{"formula": "clean 2×1-reconstructed Si(001) surface", "case": "band of the bend of SiH bonded to Ge and two Si (2 modes per cell) at the reacting site after the step Si2H6(g) → Si2H5* + H* (at the two atoms of one dimer (bare Si and bare Ge)), slab model with a cell area of 2.4 nm²", "xc": "rev-vdW-DF2", "remark": "not checked against measurements; the product may have lower forms", "infrared intensity (per cell, field normal to the surface) [km/mol]": 0.4}
{"formula": "a-SiO2 terminated by OH at an areal density of 4.1 nm⁻²", "case": "band of the bend of OH bonded to Si (the 2nd highest in wavenumber of 3 such; one mode per cell) at the reacting site after the step O-H* + SiMe2(NMe2)2 → O-SiMe(NMe2)2* + CH4, slab model with a cell area of 1.5 nm²", "xc": "r2SCAN+rVV10", "remark": "not checked against measurements; one small patch, and a learned potential made the glass; the product may have lower forms", "infrared intensity (per cell, field normal to the surface) [km/mol]": 4.0}